Simulation summary

Compound  Case  Method  Remark  Result
isolated neutral Lu–Pb atom pair  lowest electronic state found, relative to the separated-atom limit  scalar-relativistic CCSD(T)  not checked against measurements  interaction energy (1 Å apart) 330.2 eV; interaction energy (1.1 Å apart) 212.3 eV
an isolated pair of neutral Lu atoms  lowest electronic state found, relative to the separate atoms  scalar-relativistic r2SCAN  not checked against measurements  interaction energy (1.5 Å apart) 25.10 eV; interaction energy (1.6 Å apart) 16.35 eV; interaction energy (1.8 Å apart) 7.067 eV; interaction energy (2 Å apart) 2.873 eV; interaction energy (2.2 Å apart) 0.781 eV; interaction energy (2.4 Å apart) -0.340 eV